Calculated properties

When C6H11NSe5 [P1] (external pressure of 8 GPa) is calculated with HSE06+D3, the lattice parameter a is 5.709 Å, the length of lattice vector b is 6.589 Å, the lattice parameter c is 6.671 Å, the D_calc is 3.622 g/cc, the mean nearest-neighbour distance is 1.264 Å and the minimum distance from H to its nearest neighbors is 1.031 Å.
We ran HSE06 on Mg3LaZr2 [P4/mmm] (remark: doubtful: it includes the strain energy of another functional's geometry) and found that its E_f is 0.08 eV atom⁻¹.